First-principles data

[harmonic transition-state theory on optB88-vdW//rev-vdW-DF2] CO loss from Mo(CO)6* to give Mo(CO)5* and CO* on Mo(110) with a pre-existing adlayer of 4.6 CO per nm², A = 1.75 nm² (remark: the same calculation in rev-vdW-DF2 missed its lab check on clean surfaces' barriers; the barrier may be too high, as the path starts above the reactants' lowest state; may be too fast, as any rise to the separated fragments isn't counted): log10(kf/s⁻¹) at 200 °C = 8.7, log10(kf/s⁻¹) at 300 °C = 9.5, log10(kf/s⁻¹) at 400 °C = 10.0, log10 γ (reaction probability per gas-phase collision with the surface, no blocking by the layer, 300 °C) = 0.0
[harmonic transition-state theory on optB88-vdW//rev-vdW-DF2] elementary step NH3* → NH2* + H* on EtCp-covered Ru(0001) (1.3 EtCp nm⁻²), A = 1.59 nm² (remark: the same calculation in rev-vdW-DF2 missed its lab check on clean surfaces' barriers): log10(kf/s⁻¹) at 200 °C = 1.7, log10(kf/s⁻¹) at 300 °C = 3.7, log10(kf/s⁻¹) at 400 °C = 5.1, lg(k_rev/s⁻¹) at 300 °C, site-normalised, unit coverages = 2.0